DFT results

InGa2YN4 (P2/m) / PBEsol (remark: doubtful: the gap is so narrow that the bands may be inverted) / hole conductivity effective mass (directional harmonic mean) 0.512 mₑ
ordered Ge0.5Si2.5N4 (I-4), +0.8% (001) biaxial strain / GFN1-xTB (tight binding) (remark: doubtful) / hole conductivity effective mass (directional harmonic mean) 2.438 mₑ
AlSe, sheet, +1.5% uniaxial strain along a shortest lattice vector, other dimensions held / PBEsol+D3(BJ) / hole conductivity effective mass (directional harmonic mean) 0.805 mₑ / elastic strain energy 1.300 meV per atom / uniaxial stress (tension positive) 0.646 N/m
ordered Sn0.25Si0.75O2 (Fmm2) / PBEsol (remark: doubtful) / hole conductivity effective mass (directional harmonic mean) 1.980 mₑ
AlInCu2Se4 (I-4), uniaxial strain ε = -1.5% along [100] / PBEsol (remark: doubtful: the gap is so narrow that the bands may be inverted) / hole conductivity effective mass (directional harmonic mean) 0.109 mₑ
vacancy-ordered double perovskite SnRb2Cl6, uniaxial strain ε = +1.5% along [110] / AM05 (remark: doubtful) / hole conductivity effective mass (directional harmonic mean) 1.675 mₑ
Ti2La2O7 pyrochlore, +1% (001) biaxial strain / r2SCAN / hole conductivity effective mass (directional harmonic mean) 0.673 mₑ / elastic strain energy 2.361 meV per atom / average in-plane stress (tensile positive) 3.131 GPa
Zn2Mg2SeTe3 (Pm), +3% (001) biaxial strain / GLLB-SC / hole conductivity effective mass (directional harmonic mean) 0.410 mₑ
SnPb4SeTe4 (Imm2), uniaxial strain ε = -1.2% along [001] / PBE / hole conductivity effective mass (directional harmonic mean) 0.102 mₑ / elastic strain energy 0.548 meV per atom / uniaxial stress (tension positive) -0.451 GPa
Cd2TiSnO6 (R3), +1% biaxial strain in the (0001) plane / LAK (remark: doubtful) / hole conductivity effective mass (directional harmonic mean) 1.504 mₑ
Ag2Li7N3 (R-3m) / LDA (remark: doubtful: the gap is so narrow that the bands may be inverted) / hole conductivity effective mass (directional harmonic mean) 1.376 mₑ
Sn2Ge2Se3Te (Pm), uniaxial strain ε = +0.8% along [010] / GLLB-SC / hole conductivity effective mass (directional harmonic mean) 0.271 mₑ
Ga2B2N3P (Amm2) / PBEsol / hole conductivity effective mass (directional harmonic mean) 0.506 mₑ
Na4H3F (Pm-3m), uniaxial strain ε = +0.5% along [110] / rev-vdW-DF2 (remark: doubtful) / hole conductivity effective mass (directional harmonic mean) 1.484 mₑ
ordered Ge2.5Si0.5N4 (I-4), under biaxial strain of +2% in the (001) plane, other dimensions fixed / LAK (remark: doubtful) / hole conductivity effective mass (directional harmonic mean) 1.547 mₑ
Ti2SnBaO6 (Amm2) / r2SCAN (remark: doubtful) / hole conductivity effective mass (directional harmonic mean) 2.203 mₑ